First-principles data

HSE06 predicts that a neutral copper vacancy defect (v<sub>Cu</sub>) (site 1 of 7) in Au-Cu-Zn compound AuCu<sub>14</sub>Zn (Amm2) (48-site supercell) has a mean density of states in a window of roughly ±0.4 eV centred on E<sub>F</sub> of 0.226 states/eV per atom.